{"compound": "Cr2Rh3(1 0 1) slab", "space_group": "I4/mmm", "system": "7.8 Å thick layer", "method": "DFT-PBEsol", "remark": "doubtful", "surface energy per unit area [J/m^2]": 2.98}
{"compound": "InLa12Y3", "space_group": "P4/mmm", "method": "DFT (r2SCAN)", "cell length a [Å]": 5.177, "cell length c [Å]": 21.09}